DFT results

Q: What does HSE06+D3 give for Hf1 Pt1 S4 (P-3m1) (under biaxial strain of +1% in the (0001) plane)?
A: The calculated band gap is 1.51 eV.

Experiment gives unstrained AlN (wurtzite, P63mc) a band gap of 6.2 eV (298 K).
Task: estimate the r2SCAN result for aluminium nitride (Fm-3m) (-1.5% biaxial (111) strain at constant perpendicular cell length).
Answer: calculated band gap 5.64 eV